Calculated properties

At the HSE06 hybrid DFT level, HfSiTe4(110) (space group #36) (d_slab = 11.4 Å) shows a calculated minimum direct band gap of 0.995 eV.
According to optB88-vdW, NbMoB4 (space group #71) has a density of states within about 0.4 eV of the Fermi energy of 0.418 states/eV per atom and a formation energy referenced to the P6/mmm phases of NbB2 and MoB2 of -1.193 meV atom⁻¹.
According to SevenNet-l3i5 (machine-learned potential), YLuV2O8 (space group #82) has a mean atomic volume of 11.9 Å³/atom.
According to PBE+D3(BJ), Hf2ZrSe6 (space group #12) has an average interlayer spacing of 6.064 angstrom.
At the GGA-PBEsol level, GeSiO4(100) (space group #113) (d_slab = 8.7 Å) (remark: doubtful: it includes the strain energy of another functional's geometry) shows a surface energy σ of 1.16 J/m2.
At the PBE0@PBE level, Hf2ZrMoO8 (space group Amm2) shows a calculated ε(lowest unoccupied) − ε(highest occupied) of 3.616 eV and a largest on-site spin moment of 1.659 μ_B.
According to MACE-MPA-0 (machine-learned potential), Ga-site Ge in GaAlP2 (space group #115) (substituted fraction x = 1/8) has an energy of substitution of 1.22 eV.
According to r2SCAN+rVV10, MoW3Se12 (space group #75) (remark: doubtful: it includes the strain energy of another functional's geometry) has a formation energy referenced to the P4/ncc phases of WSe3 and MoSe3 of -0.470 meV atom⁻¹.
According to GGA-PBEsol, Y2ScInN4(110) (space group #99) (d_slab = 9.5 Å) has a surface energy σ of 0.98 J/m2.
According to GGA-PBE, C-site P in hafnium carbide (HfC) (space group #139) (-0.8% biaxial strain in the (001) plane, 1/16 doping) has an a-axis lattice constant of 3.260 angstrom, a lattice constant c of 4.722 angstrom, an average bond length at the dopant site (6 nearest neighbors) of 2.439 angstrom and an atomic volume change ΔΩ/Ω0 of 1.274 %.
According to GGA-PBE, PdNiGe(100) (space group #129) (d_slab = 9.1 Å) has an electron work function of 4.61 eV.
According to GGA-PBE, Ta2NbSi6 (space group C222) has a D_calc of 7.816 g/cc, a ⟨dNN⟩ of 2.586 angstrom, an a-axis lattice constant of 4.810 angstrom, a lattice parameter b of 8.335 angstrom, a lattice constant c of 6.606 angstrom and an average distance d_avg from Ta to the 10 nearest atoms of 2.716 angstrom.